Calculated properties

rhombohedral ordered BeS₀.₂Te₀.₈ (R3m) by GFN1-xTB (tight binding) => V/N 20.2 Å3/atom
hexagonal zirconium disulfide (ZrS₂) (P6₃mc), (0001) biaxial strain, ε = -4.5% by BEEF-vdW => lowest zone-center optical phonon frequency (negative if imaginary) 13.83 cm^-1
SiTeS (I212121) by PET-MAD-S 1.6 (machine-learned potential) => V/N 28.3 Å3/atom
rhombohedral Sr₃CuAg₂As₃ (R32), (10-10) biaxial strain, ε = -1% by HSE12s => V/N 24.3 Å3/atom
hexagonal WNbCSn (P-6m2) by DFT-PBEsol (remark: without LO-TO splitting) => highest optical phonon frequency at Γ 662 cm^-1
Al4GaSb4As (Imm2) by evGW0@r2SCAN => theoretical energy gap 1.48 eV
tetragonal LaAu₂Ag₂ (I4/mmm) by PET-OMat-S (machine-learned potential) => Hill-averaged shear modulus G_H 13.04 GPa, polycrystalline Young's modulus (Hill) 37.09 GPa, elastic modulus C11 83.90 GPa, elastic modulus C12 82.06 GPa, elastic modulus C13 65.76 GPa, elastic modulus C33 123.0 GPa
tetragonal YCuOSe (P4/nmm) by DFT (LDA) => bulk modulus 101 GPa
ZrMo2AlN4 (P3m1) by DFT (r2SCAN) => DOS near E_F (about ±0.2 eV) 0.401 states/eV per atom
Zr4RuCu (Cmmm), +1% biaxial strain in the (100) plane, other dimensions held by hybrid DFT (HSE06) => lowest zone-center optical phonon frequency (negative if imaginary) 103.9 cm^-1
cubic Rb₂LiGaF₆ (Fm-3m) by DFT-PBEsol => formation energy -2.85 eV per atom
zinc-blende indium phosphide (F-43m) by DFT (r2SCAN) => mean phonon thermal conductivity κ_ph at a temperature of 300 K 77.65 W m⁻¹ K⁻¹, isotropic average of the lattice thermal conductivity tensor at 300 K in the absence of isotopic disorder 78.51 W m⁻¹ K⁻¹; vs lab value: thermal conductivity = 70 W/(m K) (zincblende, 298 K)